Calculated properties

r2SCAN run on Hf4AuCu2Ga (space group #166) finished: formation energy per atom = -0.26 eV/atom
HSE06 run on Sb2Ga3As5 (space group #44) finished: formation energy per atom = -0.22 eV/atom
TM run on Ti4FeC2N3 (space group #160) (remark: doubtful: it includes the strain energy of another functional's geometry) finished: formation energy per atom = -1.13 eV/atom
r2SCAN run on Pb2TiSnO6 (space group #123) finished: formation energy per atom = -2.07 eV/atom
PET-MAD-S 1.6+D3(BJ) (machine-learned potential) run on C4H4AlI3N2 (space group #2) finished: formation energy per atom = -0.33 eV/atom
RPA@r2SCAN run on BaCa2NP (space group #123) finished: formation energy per atom = -0.91 eV/atom
HSE06 run on MgIn2AlSn2 (space group #72) (remark: doubtful: it includes the strain energy of another functional's geometry) finished: formation energy per atom = 0.02 eV/atom
TPSS run on FeNiP (space group #189) finished: formation energy per atom = -0.48 eV/atom
LDA run on Ta2W2Co (space group #139) (remark: not the ground state; doubtful) finished: formation energy per atom = -0.07 eV/atom
PBE+U run on NdGdBiSb3 (space group #12) finished: formation energy per atom = -0.72 eV/atom
HSE06 run on TiPd2O6 (space group P-31m) finished: formation energy per atom = -1.19 eV/atom
r2SCAN run on PbHSeBr (space group #186) finished: formation energy per atom = -0.58 eV/atom
vdW-DF2 run on WNb3Se8 (space group P-6m2) finished: formation energy per atom = -0.69 eV/atom
WC run on Ti2Al2C3 (space group #12) (remark: doubtful: it includes the strain energy of another functional's geometry) finished: formation energy per atom = -0.38 eV/atom
optB88-vdW run on TiMnPdCd (space group #47) (remark: doubtful: it includes the strain energy of another functional's geometry) finished: formation energy per atom = -0.11 eV/atom
PBEsol run on MgZrSc5Sn (space group #38) finished: formation energy per atom = -0.22 eV/atom